{"compound": "single In adatom on a freestanding 1T-SnSe2 monolayer", "method": "rev-vdW-DF2", "remark": "depends on the cell's size; not checked against measurements", "binding energy of the free neutral atom to the sheet (positive if bound) [eV]": 2.74}
{"compound": "amorphous In-Zn-O with In:Zn = 2:1", "system": "O atom (bonded to 2 In and 1 Zn; 3.35 Å from the defect) at interstitial H (charge -1; as a hydroxyl; nearest metals In at 2.4 Å, In at 2.5 Å, Zn at 2.6 Å, In at 2.7 Å and In at 2.8 Å)", "method": "DFT-r2SCAN", "remark": "not checked against measurements; a learned potential made the glass; it may ionize in a larger cell; metals trap two of the electrons, and in HSE06 such forms are almost never as stable as charge +1; includes a lasting rearrangement of the glass; without the cell's charged background, about 0.2 eV higher per unit of positive charge; with the core hole its sign may differ", "ΔEB(O 1s, initial state) with respect to the pristine-film O average [eV]": -0.02, "initial-state oxygen 1s core-electron binding energy minus that of the same atom without the defect [eV]": 0.02}
{"compound": "monoclinic ZrO2", "space_group": "P21/c", "system": "Ga on Zr's site next to Si on Zr's site, charge -1, C1 symmetry, local vibrational mode: the 2nd highest of 3", "method": "RPBE at r2SCAN's lattice", "remark": "its lab check passed, but had no case like this", "ν_harm [cm-1]": 840}
{"compound": "Si dangling bond back-bonded to three Si atoms near the HfO2/Si(001) interface", "system": "0.6 Å into the Si from interface 1, the upper (001) face of Si against HfO2, total charge 0, reaction: Si• + HCl → Si-Cl + H", "method": "DFT-r2SCAN", "remark": "one path at one site in one model; the bonds that change differ from those named; the released atom ends up bonded, not free; more than one step, with one saddle converged; only H's modes are counted; not checked against measurements", "ZPE(TS) − ZPE(initial state), H isotope [eV]": -0.043, "zero-point energy of the transition state minus that of the reactant state, with deuterium [eV]": -0.030, "ΔE_ZPE,rev (H) [eV]": -0.123, "ΔZPE of the reverse barrier with deuterium [eV]": -0.087, "reaction ZPE change, products minus reactants, with ¹H [eV]": 0.080, "ΔZPE of reaction for D [eV]": 0.057}
{"compound": "4H-SiC", "system": "complex of sulfur substituting for carbon and a missing silicon atom (SC–VSi), 4H polytype, charge -1, C1 but nearly Cs symmetry, atom: the defect's S, with 3 Si as neighbours", "method": "DFT-r2SCAN", "on-site force constant along the stiffest axis (all other atoms fixed) [eV/Å²]": 19.1, "middle eigenvalue of the on-site force-constant matrix with all other atoms held fixed [eV/Å²]": 18.4, "self-force constant along the softest principal axis with the rest of the lattice frozen [eV/Å²]": 11.2}
{"compound": "second transition state in the aqueous cleavage of the Si-Si bond of SiF3-Si(SiH3)(GeH3)2 (a cluster model of SiGe) by HF", "system": "3 further explicit waters, etchant at 1 mol/L, associative path; at this point: Si-Si breaks", "method": "B3LYP-D4/C-PCM", "distance between the central Si and the leaving Si [angstrom]": 3.289, "imag. freq. (abs. value) [cm-1]": 68}
{"compound": "pristine W(110)", "system": "I atom (in I3Ti; bonded to Ti, and to 3 W of the surface; one of 2 alike) of reacted TiI4 (split into I3Ti (on W) and I (on W)), surface concentration Γ = 0.88 nm⁻²", "method": "PBEsol ΔSCF on r2SCAN+rVV10 geometries", "remark": "not checked against measurements; other products may be lower", "core-level I 3d5/2 binding-energy shift (relative to I bonded to Ti in gaseous titanium tetraiodide, after adding the adsorbate-free surface's work function) [eV]": -0.79}
{"compound": "pristine Rh(111)", "system": "surface Rh atom (bonded to 9 Rh, and to In of the adsorbate; 0.1 Å below the adsorbate-free surface's top heavy atom; one of 3 alike) beside intact adsorbed InCl3, surface concentration Γ = 1.01 nm⁻²", "method": "r2SCAN on r2SCAN+rVV10 geometries", "remark": "at best metastable, as a reacted form is lower", "atoms-in-molecules (AIM) charge on Rh in the ground state [e]": -0.10, "QTAIM charge of Rh in the presence of the core hole, including the hole's charge [e]": -0.20}
{"compound": "the gas-phase dissociative electron attachment e⁻ + V(NCO)4 → V(NCO)3 + NCO⁻", "method": "B2GP-PLYP-D3(BJ)//ωB97X-D3(BJ)", "remark": "not checked against measurements; a structure keeps a stray imaginary mode", "thermochemical reaction threshold ΔE(0 K) [eV]": -0.02}
{"compound": "amorphous In-Zn-O with In:Zn = 1:2", "system": "O atom (bonded to 2 In and 2 Zn at 2.02 to 2.20 Å), quenched structure 5, no defects", "method": "DFT-r2SCAN", "remark": "such values missed their lab check; a learned potential made the glass", "¹⁷O C_Q [MHz]": -3.18, "asymmetry parameter η of the electric field gradient tensor": 0.41}
{"compound": "the aqueous cleavage of the Si-N bond of SiF3-NHSi(NH2)3 (a cluster model of silicon nitride) by HF with H3O⁺", "system": "3 further explicit waters, etchant at 1 mol/L, its parts already together, associative path", "method": "ωB97M-V/SMD//B3LYP-D4", "remark": "this method missed its lab check; ωB97M-V's Si-N barriers are far below those from measured etch rates", "ΔG‡ at 25 °C (maximum rise in G from the reactants or any prior minimum) [kJ/mol]": 42.6, "log10 of the pseudo-first-order Eyring rate constant per bond in s⁻¹ at 25 °C and 1 mol/L preassociated etchant": 5.3}
{"compound": "Hf", "space_group": "P63/mmc", "system": "C migration by the interstitial mechanism, in the fastest direction, nearly isotropic, under 1 bar each of CH4 and H2, as if the solution stayed dilute and no compound formed", "method": "r2SCAN+rVV10 + harmonic transition-state theory on rescaled r2SCAN geometries and vibrations", "remark": "the same calculation in r2SCAN missed its lab check on diffusivities; beyond the dilute limit, so only a formal value", "common logarithm of the permeability coefficient in atoms per metre per second at 100 °C": 6.9, "common logarithm of the permeability coefficient in atoms per metre per second at 400 °C": 16.4, "common logarithm of the permeability coefficient in atoms per metre per second at 800 °C": 21.1}
{"compound": "initial complex formed between Ti(NH2)Br3 and NH3 in the gas phase before protolytic cleavage to Ti(NH2)2Br2 and HBr", "system": "multiplicity: singlet", "method": "ωB97X-D3(BJ)", "d(H–Br) for the bond formed by the reaction [angstrom]": 3.06, "Mayer bond order of the H–Br bond formed in the reaction": 0.00}
{"compound": "m-HfO2", "system": "tantalum interstitial (Ta_i), charge +3, atom: Hf with 7 O at 2.03 to 2.33 Å and 1 Ta at 2.52 Å, 2.5 Å from the defect", "method": "PBEsol ΔSCF on r2SCAN geometries", "remark": "such values missed their lab check, which had only other elements; the ground state's spin is unsure; the frozen core may make Hf's shifts 10 to 20% too large; less sure, as charge may have moved towards the hole", "ΔBE(Hf 4f) vs. defect-free bulk [eV]": -0.68}
{"compound": "Be-doped BP (F-43m, 6.7×10²⁰ cm⁻³, 1.56% of B sites substituted)", "system": "periodic dopants in the neutral charge state, lattice vectors of the r2SCAN-relaxed undoped host, spin-orbit effects omitted", "method": "LAK on r2SCAN geometries", "remark": "the same calculation in HSE06 missed its lab check", "optical mass m_opt of the pristine host in the rigid-band approximation (RBA) at equivalent hole doping [m0]": 0.398, "unscreened plasmon energy of the undoped host at matched hole density in the rigid-band approximation (RBA) [eV]": 1.52}
{"compound": "the reaction SiN(CH3)2* → N(CH3)2* + Si* on Co/Si-terminated CoSi2(110)", "method": "optB88-vdW//rev-vdW-DF2", "remark": "not checked against measurements", "energy of reaction with all species adsorbed separately [eV]": -0.02}